{"compound": "C", "space_group": "Fd-3m", "system": "Mo on C's site, charge +2, Mo relaxed off the site, no free-carrier scattering, 1e20 defects/cm³, 300 K, relaxation-time approximation", "method": "r2SCAN + T-matrix and Boltzmann transport", "remark": "this method missed its lab check on dopants that give free carriers", "phonon frequency at 50% thermal conductivity accumulation [THz]": 5.0, "phonon mean-free-path threshold below which 50% of heat conduction occurs [nm]": 560}